r2SCAN gives BaYCuFeO$_5$(1 0 0) in P4mm an E$_{surf}$ of 1.33 J/m^2.
r2SCAN+rVV10 predicts that ScGeTe$_3$ in R$\bar{3}$ (elements: metals) has a lowest energy change on exchanging the positions of two dissimilar atoms of 1.69 eV.
r2SCAN+rVV10 predicts that Li$_8$As$_2$Se in R$\bar{3}$m has a formation energy from the elements of -0.97 eV atom⁻¹.
r2SCAN predicts that Ba(BrO$_3$)$_2$(0 0 1) in C2/c has an E$_{surf}$ of 0.28 J/m^2.
RPBE gives zinc-blende GaSb(1 1 0) (remark: relaxed again to a volume 9% larger than its try's) a DFT-RPBE adsorption energy E$_{ads}$ of H of 0.69 eV.
HSE06+D3 predicts that CdAl4Sb4S in R3m has a magnetic moment per atom of 0.00 Bohr magnetons per atom.
HSE06 predicts that Yb$_2$Te$_5$O$_{13}$ in P$\bar{1}$ has a theoretical band gap of 3.78 eV.
r2SCAN predicts that Cu$_2$CdSiTeSe$_3$(0 0 1) in Cm has an E$_{surf}$ of 0.29 J/m^2.
r2SCAN+U+rVV10, without spin-orbit coupling, averaged at 300 K, over all directions gives orthoferrite TbFeO$_3$ a mean hole effective mass m$_h$* of 2.47 m_0.
r2SCAN+rVV10 predicts that Y$_3$SnN$_2$(10$\bar{1}$0) in P6$_3$/mmc has an E$_{surf}$ of 1.32 J/m^2.
HSE06 predicts that calcite-type InBO3 in R-3c has a theoretical smallest valence-to-conduction band separation at the same k-point of 5.19 eV.
r2SCAN predicts that BaAl$_4$Se$_7$(2 1 0) in Pmn2$_1$ has a valence band maximum below the vacuum level of 5.33 eV.